| compound | space group | case | theory | result |
|---|---|---|---|---|
| TlInK2I6 | R3 | - | r²SCAN | formation energy per atom -1.21 eV per atom |
| CuYMgP2 | P3m1 | - | GGA-PBEsol | Voigt–Reuss–Hill shear modulus 49.21 GPa; polycrystalline Young's modulus (Hill) 122.7 GPa; stiffness matrix element C11 175.8 GPa; stiffness matrix element C12 51.26 GPa; stiffness matrix element C13 52.18 GPa; stiffness matrix element C33 95.17 GPa |
| ZnAuSrBa | R3m | - | DFT-LDA | volume per atom 33.5 Å³ per atom |
| BiSbOS2 | P4/nmm | (001) biaxial strain, ε = -3% | rVV10 | lowest optical phonon frequency at Γ (imaginary shown as negative) -102.1 1/cm |